First-principles data

Compound & Symmetry & Functional & Fermi-level DOS projected onto Dy d orbitals [per eV per Dy atom] \\
\hline
Dy$_2$SiTe & R$\bar{3}$m, no. 166 & r2SCAN & 0.14 \\
DyAuSi & P6$_3$mc, no. 186 & r2SCAN & 0.76 \\